DFT results

Q: What does r2SCAN meta-GGA give for the (111) surface of BeAl2SiO6 in Pmna?
A: The surface formation energy is 1.72 J/m^2.

Task: estimate the r2SCAN meta-GGA result for the TaW2Co2NiB3(110) surface in Pnma (spin polarisation off).
Answer: work function 4.71 eV

Q: What does the study of adsorption in BEEF-vdW (on RPBE's structures) give for the Pd15PtGe5Te6(001) surface in Cm (slab: large)?
A: The BEEF-vdW ensemble uncertainty in the H adsorption energy is 0.10 eV, the BEEF-vdW ensemble uncertainty in the S adsorption energy is 0.12 eV and the spread of the difference between the H* and S* binding energies across the BEEF-vdW ensemble is 0.12 eV.

Q: What does r2SCAN+rVV10 give for PbP2N4 in Pna21?
A: The modulus of elasticity in shear is 62 GPa and the Young modulus is 155 GPa.